V_As with 2 H added near the interface of Al2O3 on Ga-terminated GaAs(001), 1.7 Å from interface 1 into the GaAs, whose upper (001) face is cation-terminated and abuts Al2O3 by TASK (remark: one site in one model; one charge is only metastable; includes a wider rearrangement of the stack; the same calculation in HSE06 missed its lab check) -> (-1/-2) charge transition level above the VBM of GaAs 1.60 eV, (-1/-3) charge transition level above the VBM of GaAs 1.66 eV